Simulation summary

formula & symmetry & system & method & remark & result \\
\hline
IF$_5$ & P4 & - & vdW-DF-cx & - & net magnetic moment 0.0 μB per atom \\
Tl3TaTe4 & I-43m & - & r²SCAN+rVV10 & - & net magnetic moment 0.0 μB per atom \\
BN: monolayer hexagonal BN with 2 C and 1 Si added, and 1 B and 1 N removed, structure 28e945 & - & - & our DFT code (PBEsol) & - & energy from the start -0.94 eV \\
SnSe (dopant: Na, doping density: 10^18.1/cm³, growth: 300 °C at anion share 1) & - & - & VASP (PBEsol with hybrid band edges) & in holes, at the solubility limit & log10 of the doping limit per cm³ 19.42 \\
MgPtCu & Pnma & - & r2SCAN & - & volume 14 Å³ per atom \\
Zr$_2$Tl$_2$N & P-3m1 & - & r²SCAN+rVV10 & - & volume 19 Å³ per atom \\
Y2Co & I4/mcm & - & r2SCAN & - & net magnetic moment 0.0 μB per atom \\
LiSrPd4 & Cmmm & (010) surface, another cut & LDA & - & surface energy 1.4 J/m² \\